Simulation summary

According to rev-vdW-DF2, the reaction Cu(P(CH3)3)(Cp)* → Cu(cyclo[CCHCHCHCH])(P(CH3)3)* + H* on Al-terminated θ-CuAl2(001) precovered with 3.3 (Cp) per nm² (slab area 1.83 × 10⁻¹⁴ cm² per cell) (remark: this method missed its lab check on clean surfaces' barriers; the surface itself rearranges; the layer rearranges into a higher form than its reference, and a lower one may exist; the search may have missed a lower arrangement of the layer) has an intrinsic activation energy of the surface step, from the adsorbed reactant of 0.99 eV. According to optB88-vdW//rev-vdW-DF2, the reaction (CH3)2NNH2* → CH3N(CH2)NH2* + H* on Ru(0001) precovered with 1.9 (Cp) per nm² (1.59 nm² cell) (remark: the same calculation in rev-vdW-DF2 missed its lab check on clean surfaces' barriers) has an intrinsic activation energy of the surface step, from the adsorbed reactant of 0.76 eV. According to RPBE//rev-vdW-DF2, *CH3C(O)CHC(CH2)O → *CH2C(O)CHC(CH2)O + *H over Ir(100) has an intrinsic activation energy of the surface step, from the adsorbed reactant of 0.66 eV. At the optB88-vdW//rev-vdW-DF2 level, the reaction Ru(acac)(CO)2* → Ru(CO)2* + acac* on Al/Ru-terminated RuAl(110) (acac: acetylacetonate) (remark: the same calculation in rev-vdW-DF2 missed its lab check; DFT didn't follow the whole path) shows an intrinsic activation energy of the surface step, from the adsorbed reactant of 0.89 eV. According to RPBE//rev-vdW-DF2, the reaction Rh(EtCp)(CO)2* → Rh(cyclo[C(CHCH3)CHCHCHCH])(CO)2* + H* on Rh(111) precovered with 10.2 O per nm² (slab area 1.57 × 10⁻¹⁴ cm² per cell) (remark: the barrier may be far too high, as the path may not begin at the reactant's lowest pose; the reactant is unbound in this method, so this means little) has an intrinsic activation energy of the surface step, from the adsorbed reactant of 1.80 eV. According to optB88-vdW//rev-vdW-DF2, the reaction Mo(PhEt)2* → Mo(PhEt)* + PhEt* on Mo(110) precovered with 4.6 NH per nm² (1.75 nm² cell, PhEt: ethylbenzene) (remark: the same calculation in rev-vdW-DF2 missed its lab check on clean surfaces' barriers; the path may rise further; only an estimate, as no saddle converged) has an intrinsic activation energy of the surface step, from the adsorbed reactant of 1.18 eV. At the rev-vdW-DF2 level, the reaction Hf(NH2)CpCl* → HfCpCl* + NH2* on Hf/N-terminated HfN(100) (remark: this method missed its lab check) shows an intrinsic activation energy of the surface step, from the adsorbed reactant of 1.00 eV. At the optB88-vdW//rev-vdW-DF2 level, the TiSi2(131) surface step SiHI2(ad) → SiI2(ad) + H(ad) (Strukturbericht C54, Si/Ti-terminated, cell edges a < b < c) (remark: the same calculation in rev-vdW-DF2 missed its lab check; a lower path, on which other bonds change too, may exist) shows an intrinsic activation energy of the surface step, from the adsorbed reactant of 1.18 eV.